Simulation summary

* In2FeF4 (I4/mmm): LDA+U net spin moment 0.57 μ_B/atom
* orthorhombic ScCuOTe (Pmm2), (001) biaxial strain, ε = +2%: GGA-PBEsol strain energy 8.522 meV per atom, direction-averaged in-plane stress σip (positive for tension) 3.875 GPa